Computed values

Bi₂Sb₄SeTe₈ in Cm (+3.6% biaxial strain parallel to (001), zero out-of-plane strain) was studied in evGW0@r2SCAN, where its calculated smallest direct gap equals 0.555 eV.

Ga₃In₅Te₄Se₄ in P3m1 (-1.5% biaxial strain parallel to (0001), zero out-of-plane strain) was studied in HSE06+D3, where its calculated smallest direct gap equals 0.904 eV, its energy relative to the unstrained cell equals 4.691 meV/atom and its mean in-plane stress, positive in tension equals -1.496 GPa.

Within HSE06, PdFe2Te4 in C2/m is found to have a net moment of 0.77 μB/atom.

Within GW (G0W0 from HSE06), AlScHgSe₂Te₂ in C2 is found to have a calculated smallest direct gap of 2.399 eV.

Within r²SCAN, Pd₁₈Cr₂MgLi₃ in I4mm (remark: not the ground state) is found to have a calculated band gap of 0.00 eV.

Within PBEsol+DMFT, Al₂Ni₃Cr in Cmmm (lattice fixed to that of CrRu₃Al₂) is found to have a largest lasting moment of a d shell in the paramagnet of 3.881 μB and a largest instantaneous moment of a d shell of 4.046 μB.

Within PBEsol, Ti₄N₅ in I4/m is found to have a volume of 10.0 Å³/atom.

VCsSe₂ in C2/c (ferromagnetic) was studied in PBEsol, where its energy of formation equals -0.93 eV/atom.

Mo₂TiS₆ in Cm (+1% biaxial strain parallel to (100)) was studied in LDA, where its density of states within about 0.2 eV of the Fermi level equals 0.366 states/eV per atom.

Within r²SCAN, Sn₃Zn₄SiP₈ in C2 (+1.2% biaxial strain parallel to (001)) is found to have a volume of 22.0 Å³/atom.

Within LC-ωPBE, Cd₄SSe₂Te in Amm2 (at p = 4 GPa) is found to have a calculated band gap of 5.76 eV.

Within PET-OMat-S (machine-learned potential), ZnMnZr₂ in P4/mmm (at p = 7.5 GPa) is found to have a volume of 16.4 Å³/atom.